First-principles data

orthorhombic ScIr2RhB2 [#65] by HSE06 hybrid DFT => lowest optical-branch frequency at the BZ center (negative for an imaginary mode) -47.34 cm-1